Formula & System & Method & Remark & Result \\
\hline
amorphous HfO2 between W(110) electrodes with 6.2 more O per nm² & O atom (bonded to 3 Hf at 2.07 to 2.23 Å; 5.0 Å into the amorphous HfO2 from the electrode's outer plane) in a stack & LAK ΔSCF on r2SCAN geometries & atoms' shifts narrowly missed their lab check; one small model of the interface; the stack has a lower, rebuilt form; the shift's zero is unsure by a few tenths of an eV & core-level O 1s binding-energy shift (relative to the mean line 3 to 5.5 Å from the metal in the amorphous HfO2) -0.17 eV \\
cyclo[CCCH2CHCHCCHCH]* on Rh(111) & - & r2SCAN+rVV10//rev-vdW-DF2 & the same calculation in rev-vdW-DF2 missed its lab check; the slab's lower magnetic state isn't used & formation energy (against CH4(g) and H2(g)) 8.66 eV \\
bare W(110) versus amorphous Si3N4 with surface densities of 4.3 nm⁻² NH2 and 4.3 nm⁻² NH & initial uptake of Mo(CO)6 with no inhibitor, precursor pressure at the surface 10 Pa & transition-state theory on rev-vdW-DF2//r2SCAN+rVV10 (no better than guessing on published processes) & this method missed its lab check on sticking probabilities; first steps on ideal surfaces, not a film's selectivity; one patch of a glass that a learned potential made; the slab has a lower form; this approach missed its lab check on selectivity; uptake on W(110) may be too high & log10 of the uptake rate on W(110) over that on Si3N4 (150 °C) 13.2; log10 of the uptake rate on W(110) over that on Si3N4 (250 °C) 11.5; log10 of the uptake rate on W(110) over that on Si3N4 (350 °C) 10.3 \\
gas-phase reaction Ge(OEt)2 → GeH(OEt) + MeCHO & - & transition-state theory on CCSD(T)//ωB97M-V & not checked against measurements; the saddle lies below the separated products & log10 of the high-pressure rate constant in s⁻¹ (200 °C) -3.7; log10 of the high-pressure rate constant in s⁻¹ (300 °C) -0.7; log10 of the high-pressure rate constant in s⁻¹ (400 °C) 1.4 \\